Simulation summary

Formula  Symmetry  Case  expt.  Theory  Remark  Ionisation energy [eV]
I6 Na2 Re1  R-3, #148  2D sheet, 2L  -  rev-vdW-DF2  -  6.02
ScAlN2  P3m1  (11-20) surface, 5.0 Å film  -  DFT (LDA)  -  4.61
(11-20) Hg3 S1 Te2 surface  P3m1, #156  film thickness 4.5 Å  -  DFT-PBEsol  -  5.17
Al5 Ga1 Se3 Te3  -  2D sheet  -  HSE06@PBE  doubtful  5.80
(110) Hf1 O4 Si1 surface  F-43m, #216  film thickness 8.7 Å  -  DFT-PBE  -  5.87
wurtzite CuCl  P63mc  (11-20) surface, 3.7 Å film  -  PBE+D3(BJ)  -  4.86
(110) chalcopyrite CuGaSe<sub>2</sub> surface  -  film thickness 6.0 Å  -  r²SCAN+D3(BJ)  -  5.53
(010) As2 Ba1 Ga2 surface  P2<sub>1</sub>/c, #14  film thickness 20.2 Å  -  DFT-PBE  -  4.18
(11-20) As1 In3 P2 surface  P3m1, #156  film thickness 6.3 Å  -  HSE06@PBE  -  5.51
Mo4 S3 Se5  Cm, #8  2D sheet, 2L  -  DFT (LDA)  doubtful  5.41
(111) K2PtCl6-type Rb<sub>2</sub>TiCl<sub>6</sub> surface  -  film thickness 5.7 Å  -  DFT-PBEsol  -  6.74
S2 W1  -  neutral antisite S on the W sublattice (SW) in a sheet, periodic cell with 36 atoms  -  optB88-vdW  -  5.44
(100) Ge1 N2 O1 Si1 surface  P2<sub>1</sub>, #4  film thickness 14.3 Å  -  DFT (LDA)  -  7.02
Bi1 Sb1 Te3  C2/m, #12  2D sheet, 2L  -  DFT (LDA)  -  5.08
3C-SiC  F-43m  (110) surface, 4.6 Å film, hydrogen-capped  -  DFT-r2SCAN  -  5.45
(010) O2 Si1 surface  Pna2<sub>1</sub>, #33  film thickness 10.6 Å  O2 Si1 (amorphous): ionisation energy = 9.4 eV  DFT-HSE06  -  9.23
(001) NaCl-type GaN surface  -  film thickness 8.5 Å  GaN (P63mc): ionisation energy = 7.5 eV (p-type; sum of electron affinity and band gap)  DFT-PBE  -  4.68
(100) Al3 As1 P2 surface  Imm2, #44  film thickness 3.9 Å  -  PBE+D3(BJ)  -  6.12
(001) Al1 O4 Ta1 surface  P2/c, #13  film thickness 4.9 Å  -  HSE06@PBE  -  8.02
(010) Co1 In2 Na3 O6 surface  C2/m, #12  film thickness 4.7 Å  -  DFT-r2SCAN  -  3.87
(11-20) Cu1 Fe1 O1 Se1 surface  P3m1, #156  film thickness 5.2 Å  -  revPBE  not the ground state  4.72
(100) In1 O3 Sc1 surface  C2/m, #12  film thickness 11.5 Å  -  DFT-PBEsol  -  6.19
InGaAl2P4  Cm  (010) surface, 4.0 Å film  -  HSE06@PBE  -  6.25
Ti2N2O  Cmc21  (010) surface, 12.0 Å film  -  DFT-PBEsol  -  4.66